With TASK, we obtain for Zn_In point defect close to the interface of amorphous HfO2 on amorphous In2O3 (3.1 Å from interface 1 on the amorphous In2O3 side) (remark: one site in one model; shallow levels aren't counted; includes a wider rearrangement of the stack) a stable charge state at the VBM of amorphous In2O3 of 2 e and a stable charge q with the Fermi energy at the amorphous In2O3 conduction-band edge of -1 e.